First-principles data

[r²SCAN] B33 HfPt (Cmcm), (131) surface: electron work function = 3.81 eV